Calculated properties

Compound, Symmetry, System, Theory, "Electron-phonon coupling λ in r2SCAN, with any correction for spin-orbit coupling"
Li3YIn4, Fmm2, spin-orbit: if heavy, linear response in r²SCAN, 0.63
LaMg11Rh, "C2/m, No. 12", -, linear response in r²SCAN, 0.31